## Hf4RhCu (Cmmm, no. 65)
r2SCAN+rVV10 results
enthalpy of formation: -0.39 eV atom⁻¹

## Cu2Ge3O8 (C2/m, no. 12)
r2SCAN results
enthalpy of formation: -1.42 eV atom⁻¹

## ZrTa2Se6 (P-31m, no. 162)
r2SCAN+D4 results
enthalpy of formation: -1.11 eV atom⁻¹

## Ti3CrCo2 (P-3m1, no. 164)
r2SCAN+rVV10 results
enthalpy of formation: -0.20 eV atom⁻¹